Computed values

With r2SCAN+rVV10 and r2SCAN, we obtain for BiSb<sub>3</sub>Te<sub>6</sub> (Cm, no. 8) a mean electronic permittivity of 33.24.